First-principles data

r2SCAN predicts that a Ni2 Sc1 Zn1(110) slab (#123) (6.6 Å thin film) has an E_vac − EF of 4.17 eV. HSE06 predicts that the (11-20) surface of Ti4AuC2As (P-6m2) (6.2 Å film) has an E_vac − EF of 3.83 eV. r2SCAN predicts that an Au2 Ca4 Sr1(100) slab (#11) (7.6 Å thin film) has an E_vac − EF of 3.00 eV. PBEsol gives an In3 La3 Rh2(010) slab (#12) (4.8 Å thin film) an E_vac − EF of 3.27 eV. rev-vdW-DF2 gives a Ca1 La2 Zn1(110) slab (#99) (12.9 Å thin film) an E_vac − EF of 2.92 eV. r²SCAN+SOC predicts that the (100) surface of Pd8SbSe2 (C2/m) (20.9 Å film) has an E_vac − EF of 4.76 eV. v2-sregTM gives a Mo2 Nb2 Si10 Ta1(001) slab (#69) (11.4 Å thin film) an E_vac − EF of 3.84 eV. LDA predicts that an Al1 Ti3 Zn1(110) slab (#63) (7.6 Å thin film) has an E_vac − EF of 3.66 eV. r²SCAN+rVV10 gives a Ga1 O1 Sc3(10-10) slab (#194) (10.5 Å thin film) an E_vac − EF of 4.03 eV. PBEsol gives the (100) surface of LaZrCu (Cmcm) (10.1 Å film) an E_vac − EF of 3.37 eV. v2-sregTM gives an Au3 Pd3 Sc1(0001) slab (#148) (9.3 Å thin film) an E_vac − EF of 4.84 eV. HSE06 predicts that a (100) film of Ni3Ge (about 9 Å thick) has an E_vac − EF of 4.74 eV. vdW-DF3-opt2 gives a (010) film of MgTiAu4 (about 9 Å thick ({001} on the underlying tetragonal axes), with Hg for the outermost Au) an E_vac − EF of 4.70 eV. BLYP predicts that a (100) film of Bi1 Hf1 Mg1 (thickness ≈ 11 Å, indexed as {110} in the underlying tetragonal cell) has an E_vac − EF of 3.61 eV. PBEsol predicts that a Sn4 Zn1(010) slab (#68) (11.8 Å thin film) has an E_vac − EF of 3.90 eV. HSE06 predicts that the (110) surface of La2AgCu (P4/mmm) (7.9 Å film) has an E_vac − EF of 2.94 eV.